Calculated properties

crystal  case  method  result
precursor complex in the gas-phase ligand metathesis of GaH(CH3)2 with BH3 giving GaH2(CH3) and BH2CH3  S = 0  ωB97X-D3(BJ)  Ga-C internuclear distance for the bond broken in going from reactants to products 1.95 Å; MBO(Ga–C) for the bond broken during the reaction 1.09; B-H internuclear distance for the bond broken in going from reactants to products 1.28 Å; MBO(B–H) for the bond broken during the reaction 0.54; Ga-H bond distance (bond that forms during the reaction) 1.80 Å; Ga-H Mayer bond order (bond formed by the reaction) 0.40
reaction of Ga(C2H5)3 with CH3SH to form Ga(C2H5)2(CH3S) and C2H6 in the gas phase  -  ωB97X-D3(BJ)  first reactant's reacting Ga–C bond length 1.98 Å; BO_Mayer(Ga–C) of the reacting bond in reactant 1 1.01; q(Ga) (Hirshfeld, reactant 1) 0.50 e; H–S bond length (reacting bond, second reactant) 1.34 Å; MBO(H–S) for the reacting bond in the second reactant 0.98